The boron–phosphorus complex (B_Si–P_Si) in beta-Si3N4 (charge -1, spin 1/2, about C1 symmetry, nucleus: N with 1 P at 1.71 Å and 2 Si at 1.74 to 1.75 Å, 1.71 Å from the atom with the most spin) was studied in DD-PBE0 on HSE06 geometries (remark: this charge is never the stable one), where its isotropic ¹⁴N hyperfine coupling a equals 49.0 MHz, its axial ¹⁴N hyperfine coupling b (A∥ = a + 2b) equals 2.10 MHz, its quadrupole coupling eQVzz/h of ¹⁴N equals -2.87 MHz and its net spin on the atom (in its Voronoi cell) equals 0.071 electrons.